Task: estimate the GGA-PBEsol result for the band of the bend of OH bonded to Hf and Si (mixed with the bend of OH bonded to Si; motion of the slab's own bonds; 2 modes per cell) at the reacting site before the step Hf-O-H* + SiH3(NiPr2) → Hf-O-SiH3* + HNiPr2 (earlier: HfCl4 binds at O-H and loses Cl as HCl, then H2O replaces the grafted group's Cl with OH, releasing HCl (three times)) on α-cristobalite SiO2(101) slab bearing 4.9 single silanols (≡Si-OH) per square nanometer of surface (1.6 nm² supercell) (remark: not checked against measurements).
Answer: infrared band strength per cell for out-of-plane polarisation 210 km/mol

Task: estimate the r2SCAN+rVV10 result for the band of the twist of BH2 bonded to two Ge (one mode per cell) at the reacting site after the step BH3(g) → BH2* + H* (at the two atoms of one dimer (bare Ge and bare Ge)) on clean 2×1-reconstructed Si(001) surface (2.4 nm² supercell) (remark: not checked against measurements; this method's intensities are noisy on Si and Ge, and weak ones by twofold or more; the product may have lower forms).
Answer: infrared band strength per cell for out-of-plane polarisation 0.0 km/mol